Task: estimate the DFT-r2SCAN result for Ti2CuGe2 (C2/m).
Answer: minimum Cu–Ge interatomic distance 2.31 Å and minimum Ti–Ge interatomic distance 2.61 Å

Task: estimate the DFT-HSE06 result for Mg3PN (Pnma).
Answer: calculated Eg 2.37 eV